DFT results

Within SevenNet-0 (machine-learned potential), Hf2Sn (space group Cmmm) is found to have an E_f of -0.34 eV per atom.
VGeSb (space group I4mm) was studied in r2SCAN, where its E_f equals 0.06 eV per atom.
Lu2S (space group P6_3mc) was studied in rMS-RPBEl, where its E_f equals -1.15 eV per atom.
Within r2SCAN, Pb5SnS5Se (space group P3m1) is found to have an E_f of -0.64 eV per atom.
Within r2SCAN, Cs2ZrBr6 (space group P-3m1) is found to have an E_f of -2.03 eV per atom. In experiments on Cs2ZrBr6 (Fm-3m), the formation enthalpy is -1665 kJ/mol (298 K).
Within PBEsol, ZrV3B8 (space group P6/mmm) is found to have an E_f of -0.84 eV per atom.
Y2C3N6 (space group C2/m) was studied in LDA (remark: doubtful: it includes the strain energy of another functional's geometry), where its E_f equals -1.02 eV per atom.
Within HSE06, HfPd2Cu (space group I4/mmm) is found to have an E_f of -0.76 eV per atom.
Pb2SiGe3 (space group Cm) was studied in HSE06, where its E_f equals 0.22 eV per atom.
Within HSE06, Sr2CaSe3 (space group P-3m1) is found to have an E_f of -2.24 eV per atom.
Within vdW-DF-cx, Ba2LuPO6 (space group Fm-3m) is found to have an E_f of -3.16 eV per atom.
CdZn2Se2S (space group Cc) was studied in HSE06, where its E_f equals -0.85 eV per atom.
Ti3PtS3Se5 (space group P3m1) was studied in HSE06 (remark: doubtful: it includes the strain energy of another functional's geometry), where its E_f equals -1.12 eV per atom.
YGaAl2N4 (space group Pmm2) was studied in GAM, where its E_f equals -0.45 eV per atom.
TaPt (space group P4/mmm) was studied in LDA, where its E_f equals -0.68 eV per atom.
BaPdP (space group P63/mmc) was studied in HSE06, where its E_f equals -1.07 eV per atom.
GaAl3AsSb3 (space group P3m1) was studied in r2SCAN, where its E_f equals -0.28 eV per atom.
LaAuAl5 (space group P4/mmm) was studied in PET-OMAD-S (machine-learned potential), where its E_f equals -0.31 eV per atom.
V2TaWGe8 (space group P-1) was studied in N12, where its E_f equals -0.32 eV per atom.
AgCuIn2S2Te2 (space group C2) was studied in r2SCAN+D4, where its E_f equals -0.46 eV per atom.
Within HSE06, Lu6TeO12 (space group R-3) is found to have an E_f of -3.21 eV per atom.
Rb2Na2SeTe (space group P4mm) was studied in WC (remark: doubtful: it includes the strain energy of another functional's geometry), where its E_f equals -1.03 eV per atom.
Within PBEsol, Ba2CaSeO6 (space group Fm-3m) is found to have an E_f of -2.32 eV per atom.
HfCuSi2 (space group P4/nmm) was studied in MS-B86bl, where its E_f equals -0.44 eV per atom.
Al4GaNPAs3 (space group Cm) was studied in r2SCAN, where its E_f equals -0.60 eV per atom.
K4AuI2Cl (space group P2/m) was studied in PBEsol+D3, where its E_f equals -1.44 eV per atom.
Mn2FeNi9 (space group P-3m1) was studied in MACE-MPA-0 (machine-learned potential), where its E_f equals -0.12 eV per atom.
Ga2BAlN3P (space group Pm) was studied in BLYP, where its E_f equals -0.58 eV per atom.
Within r2SCAN, CaAuP (space group P63/mmc) is found to have an E_f of -1.01 eV per atom.
Within PBEsol, Pt3Zn2Al (space group Cmmm) is found to have an E_f of -0.70 eV per atom.
RuCo2Si3 (space group P4/mmm) was studied in LDA, where its E_f equals -0.57 eV per atom.
Sc2Cu2S2TeSe (space group Cm) was studied in N12, where its E_f equals -1.03 eV per atom.